Simulation summary

- pristine Mo(110), N atom (in C10H24N3W; bonded to C and W, and to Mo of the surface) of reacted W(NtBu)2(NMe2)2 (split into C10H24N3W (on Mo) and C2H6N (on Mo)), adsorbate coverage of 0.65 per nm²: r2SCAN+rVV10 (remark: other products may be lower) internuclear distance of the nitrogen-carbon bond 1.49 Å, internuclear distance of the nitrogen-tungsten bond 1.92 Å, N–Mo(surf) bond length 2.10 Å, height h above the top non-H atom of the adsorbate-free slab 2.3 Å
- bare TiN(100), N atom (in C4H12HfN2; bonded to 2 C and Hf, and to Ti of the surface) of the adsorbed product of the step Hf(NMe2)3* → Hf(NMe2)2* + NMe2* (earlier: Hf(NMe2)4 dissociates at its bond to NMe2), coverage 0.86 per nm²: r2SCAN+rVV10 (remark: the program warned about the relaxation's electronic state; the product may have lower forms) internuclear distance of the nitrogen-carbon bond 1.46 Å, internuclear distance of the nitrogen-hafnium bond 2.14 Å, N–Ti(surf) bond length 2.32 Å, height h above the top non-H atom of the adsorbate-free slab 2.3 Å
- pristine monoclinic HfO2(001), N atom (bonded to 2 C and Hf) of intact adsorbed HfCp(NMe2)3, adsorbate coverage of 0.95 per nm²: r2SCAN+rVV10 (remark: the surface is metastable, as it has a lower form; partly dissociated, with a bond stretched by over 18%; a bond of the surface opens) internuclear distance of the nitrogen-carbon bond 1.46 Å, internuclear distance of the nitrogen-hafnium bond 2.12 Å, height h above the top non-H atom of the adsorbate-free slab 3.1 Å
- bare a-InGaZnO4, N atom (in C4H12HfN2; bonded to 2 C and Hf) of the adsorbed product of the step Hf(NMe2)3* → Hf(NMe2)2* + NMe2* (earlier: Hf(NMe2)4 dissociates at its bond to NMe2), adsorbate coverage of 0.86 per nm²: r2SCAN+rVV10 (remark: one small patch, and a learned potential made the glass; the product may have lower forms) internuclear distance of the nitrogen-carbon bond 1.45 Å, internuclear distance of the nitrogen-hafnium bond 2.06 Å, height h above the top non-H atom of the adsorbate-free slab 2.1 Å
- pristine Pt(111), N atom (in C2H6N; bonded to 2 C, and to 2 Pt of the surface) of the adsorbed product of the step SiMe3* → SiMe2* + Me* (earlier: SiMe3(NMe2) dissociates at its bond to NMe2), adsorbate coverage of 0.94 per nm²: r2SCAN+rVV10 (remark: the program warned about the relaxation's electronic state; the product may have lower forms) internuclear distance of the nitrogen-carbon bond 1.47 Å, shortest adsorbate–surface N–Pt distance 2.09 Å, longest N–Pt bond length to the surface 2.13 Å, height h above the top non-H atom of the adsorbate-free slab 1.7 Å
- (NH2 + H)/AlN(10-10) (one Al-NH2 bond per top Al, one N-H bond per top N), N atom (in C6H18N3Sn; bonded to 2 C and Sn; accepting an H bond from N) of the adsorbed product of the step N-H* + Sn(NMe2)4 → N-Sn(NMe2)3* + HNMe2, adsorbate coverage of 1.08 per nm²: r2SCAN+rVV10 (remark: the product may have lower forms) internuclear distance of the nitrogen-carbon bond 1.46 Å, internuclear distance of the nitrogen-tin bond 2.11 Å, accepted H-bond length (H···acceptor, N donor) 2.14 Å, height h above the top non-H atom of the adsorbate-free slab 1.7 Å
- bare Ta(110), N atom (bonded to 2 C and Hf) of intact adsorbed HfCp(NMe2)3, coverage 0.81 per nm²: r2SCAN+rVV10 (remark: partly dissociated, with a bond stretched by over 18%) internuclear distance of the nitrogen-carbon bond 1.45 Å, internuclear distance of the nitrogen-hafnium bond 2.09 Å, height h above the top non-H atom of the adsorbate-free slab 4.6 Å
- β-Si3N4(10-10) with 4.5 NH2 and 4.5 NH per nm², N atom (bonded to 2 C and Hf; one of 4 alike) of intact adsorbed Hf(NMe2)4, coverage 0.76 per nm²: r2SCAN+rVV10 internuclear distance of the nitrogen-carbon bond 1.45 Å, internuclear distance of the nitrogen-hafnium bond 2.08 Å, height h above the top non-H atom of the adsorbate-free slab 3.0 Å
- bare monoclinic ZrO2(-111), N atom (bonded to 2 C and Si, and to Zr of the surface; one of 2 alike) of intact adsorbed SiH(NMe2)3, coverage 0.75 per nm²: r2SCAN+rVV10 internuclear distance of the nitrogen-carbon bond 1.47 Å, internuclear distance of the nitrogen-silicon bond 2.00 Å, N–Zr(surf) bond length 2.27 Å, height h above the top non-H atom of the adsorbate-free slab 1.4 Å
- TiSi2(001) (Strukturbericht C54, clean surface), N atom (bonded to 2 C and W, and to Ti of the surface) of intact adsorbed W(NtBu)2(NMe2)2, adsorbate coverage of 0.64 per nm²: r2SCAN+rVV10 (remark: the thin slab distorts; the surface is metastable, as it has a lower form; partly dissociated, with a bond stretched by over 18%; a bond of the surface opens) internuclear distance of the nitrogen-carbon bond 1.47 Å, internuclear distance of the nitrogen-tungsten bond 2.41 Å, N–Ti(surf) bond length 2.08 Å, height h above the top non-H atom of the adsorbate-free slab 2.2 Å